DFT results

[HSE06 hybrid DFT] In4BiSb3O16 in P-1, no. 2, carriers: electrons: HSE06 conduction-band effective mass in the light-mass direction = 0.22 m0, HSE06 electron effective mass along the heaviest direction = 0.30 m0, assured HSE06 electron DOS effective mass = 0.26 m0, HSE06 conduction-band complexity factor = 1, assured electron complexity factor (HSE06) = 1, HSE06 minimum direct CB1–CB2 splitting near the CBM = 2.82 eV